Computed values

Within rev-vdW-DF2, an ordered monolayer of the alkyne C14H26 (R-C≡CH → RCC* + ½ H2, R = dodecyl) on Cu(111) (clean surface) (3.64 molecules per nm², 1 per cell) (remark: this kind of calculation missed its lab check; such tilts were far too large) is found to have a chain tilt angle from the surface normal of 53 degrees.
Within rev-vdW-DF2, an ordered monolayer of the thiol C11H24OS (R-SH → RS* + ½ H2, R = 11-hydroxyundecyl) on Co(0001) (clean surface) (3.81 molecules per nm², 1 per cell) (remark: this kind of calculation missed its lab check; such tilts were far too large) is found to have a chain tilt angle from the surface normal of 48 degrees.